- MgCdHg6S8 (P-42m), neutral S-on-Hg antisite (site 2 of 3), 32-atom cell, from the pure elements: PET-OMat-S+D3(BJ) (machine-learned potential) formation energy E_f 1.77 eV
- CsCaInBr6 (P312), Rb substituting for Cs, 1 in 6: HSE06 energy of substitution 0.18 eV
- HfSe2TaTe2 (No. 10): PBEsol electronic DOS in a window of about ±0.4 eV centered on the Fermi energy 0.431 states/eV per atom
- CoNi3Pd3 (No. 44): HISS calculated band gap 0.00 eV